Computed values

According to r²SCAN+rVV10, tetragonal Sn(100) deposited on cubic ZnAl2O4(111) (remark: this method failed a lab check: work of separation) has an ideal work of separation of 1.40 J/m2.
At the r²SCAN+rVV10 level, Pnnm NiSb2(010) on R3m NiS(11-20) shows an ideal work of separation of 0.93 J/m2, a shortest film–substrate distance of 2.15 angstrom and a contact potential difference (CPD) of -0.84 eV.